Task: estimate the EAM (force field) result for WPdNi4 (F-43m).
Answer: speed of sound (longitudinal, polycrystalline) 5.029 km/s, S-wave velocity of the polycrystalline material 2.527 km/s and θD^el 363.6 K